Simulation summary

Ir2LaBaGe2 (P4mm) was studied in HSE12s (remark: doubtful: it relaxed to a cell whose proportions differ from the given one's by over 8%), where its density of states within about 0.2 eV of the Fermi level equals 0.518 states/eV per atom.
Mo2SnCGe2 (I-4m2) was studied in GGA-PBEsol, where its density of states within about 0.2 eV of the Fermi level equals 0.551 states/eV per atom.
LaPtSi (I41md) (-1.5% biaxial strain in the (001) plane) was studied in HSE06, where its density of states within about 0.2 eV of the Fermi level equals 0.453 states/eV per atom and its mean in-plane stress, positive in tension equals -2.413 GPa.
LiB (lithium monoboride) (P63/mmc) (with the lattice vectors of IrB) was studied in HSEsol, where its density of states within about 0.2 eV of the Fermi level equals 0.356 states/eV per atom and its mean Fermi velocity equals 6.344 10⁵ m/s.
Within GGA-PBEsol, Au3Pt (P4/mmm) is found to have a density of states within about 0.2 eV of the Fermi level of 0.415 states/eV per atom, a mean Fermi velocity of 7.661 10⁵ m/s, a shear modulus (Hill average) of 31.47 GPa, a Young's modulus (Hill average) of 89.67 GPa, an elastic constant C11 of 240.2 GPa and an elastic constant C12 of 167.9 GPa.
Within GGA-PBEsol, Al5Mo3 (Cmmm) is found to have a density of states within about 0.2 eV of the Fermi level of 0.663 states/eV per atom, a shear modulus (Hill average) of 74.72 GPa, a Young's modulus (Hill average) of 194.9 GPa, a Poisson's ratio (Hill average) of 0.304, a longitudinal speed of sound in a polycrystal of 6.705 km/s and a transverse speed of sound in a polycrystal of 3.557 km/s.
In2AgAuCu (P3m1) was studied in r²SCAN, where its density of states within about 0.2 eV of the Fermi level equals 0.257 states/eV per atom.
Within GGA-PBEsol, marcasite iron ditelluride (Pnnm) (P = 1.5 GPa) is found to have a density of states within about 0.2 eV of the Fermi level of 0.122 states/eV per atom, a shear modulus (Hill average) of 84.26 GPa, a Young's modulus (Hill average) of 204.3 GPa, a Poisson's ratio (Hill average) of 0.212, a longitudinal speed of sound in a polycrystal of 5.190 km/s and a transverse speed of sound in a polycrystal of 3.137 km/s.
Within LDA, NiRuMo2 (I4/mmm) is found to have a density of states within about 0.2 eV of the Fermi level of 0.548 states/eV per atom and a mean Fermi velocity of 6.172 10⁵ m/s.
Within HSE06, ZnNiCoZr (F-43m) is found to have a density of states within about 0.2 eV of the Fermi level of 0.658 states/eV per atom and a mean Fermi velocity of 4.017 10⁵ m/s.
Within r²SCAN, Ca5Mg (P-6m2) is found to have a density of states within about 0.2 eV of the Fermi level of 1.131 states/eV per atom, a Drude plasma energy (mean over directions) of 3.741 eV, a Drude plasma energy (in the basal plane) of 3.458 eV, a Drude plasma energy (along c) of 4.252 eV, a resistivity times mean free path, ρλ (mean over directions) of 16.40 10⁻¹⁶ Ω m² and a resistivity times mean free path, ρλ (in the basal plane) of 17.81 10⁻¹⁶ Ω m².
Within HSE06, AlWNbTi (P4mm) (P = 7.5 GPa) is found to have a density of states within about 0.2 eV of the Fermi level of 0.363 states/eV per atom and a mean Fermi velocity of 3.171 10⁵ m/s.